* Ti2Ga3(110) slab (space group P4/m), t_film = 17.6 Å: BEEF-vdW density of states within about 0.2 eV of the Fermi level 0.707 states/eV per atom
* Zr4NbC4, thin film exposing the (001) face, roughly 9 angstroms thick, using the ordered phase's crystallographic axes, outermost carbon atoms replaced by boron: r²SCAN density of states within about 0.2 eV of the Fermi level 0.454 states/eV per atom